| formula | space group | theory | computed minimum direct energy gap [eV] | measured |
|---|---|---|---|---|
| zinc-blende CdSe | F$\bar{4}$3m | GW (G0W0 from PBE) | 1.266 | band gap = 1.7 eV (zincblende, 300 K) |